DFT results

compound; functional; remark; result
surface reaction CHNH₂_ads → NH₂_ads + CH_ads over Ru(10-15); harmonic transition-state theory on RPBE//rev-vdW-DF2; -; "log10 of the forward rate constant in s⁻¹ (200 °C) 4.4; log10 of the forward rate constant in s⁻¹ (300 °C) 6.0; log10 of the forward rate constant in s⁻¹ (400 °C) 7.2; log10 of the backward rate constant in s⁻¹ (300 °C, per site at unit coverages) -4.7"
reaction MoHCp(CO)3* → MoH(CO)3* + (Cp)* on Mo(110); harmonic transition-state theory on RPBE//rev-vdW-DF2; "it probably has a faster way to split; only an estimate, as no saddle converged; further bonds break past the saddle"; "log10 of the forward rate constant in s⁻¹ (200 °C) -15.0; log10 of the forward rate constant in s⁻¹ (300 °C) -10.2; log10 of the forward rate constant in s⁻¹ (400 °C) -6.8; log10 of the backward rate constant in s⁻¹ (300 °C, per site at unit coverages) -11.1; log10 of the reaction probability per collision from the gas (300 °C) -5.2"